First-principles data

- Mg16PdAl12 (space group R3m): r2SCAN Pd 4d PDOS at EF (states/eV/Pd atom) 0.18, Al 3p PDOS at EF (states/eV/Al atom) 0.31
- ordered Ba₀.₅Ca₀.₅Pd (space group Amm2): r2SCAN imaginary part of the interband dielectric function at 3 eV 9.0, imaginary part of the interband dielectric function at 5 eV 5.0
- Nb₂Ru₅GaSi₂ (space group P4/mbm): r2SCAN minimum ruthenium–silicon bond distance d_min 2.31 Å, minimum ruthenium–gallium bond distance d_min 2.58 Å, minimum niobium–silicon bond distance d_min 2.68 Å
- TlAg₃TiTe₄ (space group P4̄3m): r2SCAN+rVV10 E_form -0.3 eV per atom
- HfZr3Nb8 (space group R3m): r2SCAN hafnium 5d occupation number per atom 2.7, occupied Hf 5d band centre relative to EF -1.11 eV, zirconium 4d occupation number per atom 2.9, occupied Zr 4d band centre relative to EF -1.05 eV, niobium 4d occupation number per atom 4.3, occupied Nb 4d band centre relative to EF -1.46 eV
- Li₃Tb₃ZrS₈ (space group R3̄m): r2SCAN electron effective mass in the ab plane 0.52 m₀, electron effective mass along c 1.1 m₀
- Cu2F5 (space group C2/c): r2SCAN shifted to the HSE06 gap real part of the refractive index at 589 nm with the electric field 5° off the a axis 0.05, refractive index n along [010] at λ = 589 nm 1.88, refractive index approximately perpendicular to (001) at a wavelength of 589 nm 2.14
- Sr₂Fe₃O₃S₂ (space group Pbam): r2SCAN mean Sr Bader volume 16.1 Å^3, mean Fe Bader volume 10.3 Å^3, mean O Bader volume 12.6 Å^3, mean S Bader volume 23.9 Å^3